{"formula": "SnTiSr₂O₆", "sg": "P4/mmm", "xc": "SCAN", "remark": "doubtful: it includes the strain energy of another functional's geometry", "formation energy [eV/atom]": -3.01}
{"formula": "MoWS₂Se₂", "sg": "P3m1", "xc": "DFT (LDA)", "remark": "doubtful: it includes the strain energy of another functional's geometry", "formation energy [eV/atom]": -0.85}
{"formula": "NbMoS₂Se₂", "sg": "P3m1", "xc": "PET-OMAD-S (machine-learned potential)", "remark": "doubtful: it includes the strain energy of another functional's geometry", "formation energy [eV/atom]": -0.91}
{"formula": "HgBi2O6", "sg": "P42/mnm", "xc": "SevenNet-l3i5 (machine-learned potential)", "formation energy [eV/atom]": -0.63}
{"formula": "ZrHfSr₂O₆", "sg": "I4/m", "xc": "DFT (PBEsol)", "formation energy [eV/atom]": -3.46}
{"formula": "WInAs₃", "sg": "R-3c", "xc": "DFT (LDA)", "remark": "doubtful: it includes the strain energy of another functional's geometry", "formation energy [eV/atom]": 0.20}
{"formula": "Mo₃TiC₄", "sg": "P3m1", "xc": "PET-OMat-S (machine-learned potential)", "formation energy [eV/atom]": 0.01}
{"formula": "ordered CdS₀.₅Se₀.₅", "sg": "P4/mmm", "xc": "PET-OMat-S (machine-learned potential)", "formation energy [eV/atom]": -0.48}